First-principles data

Task: estimate the PBE0-D3(BJ)//ωB97X-D3(BJ) result for gaseous C2F5COF (name: pentafluoropropionyl fluoride) (remark: not checked against measurements).
Answer: negative-ion vertical detachment energy 1.99 eV